Computed values

Task: estimate the MS-PBEl result for I substituting for S (site 1 of 5) in ZrSn3S5Te3 (space group P3m1) (1 in 15).
Answer: density of states within about 0.4 eV of the Fermi energy 0.261 states/eV per atom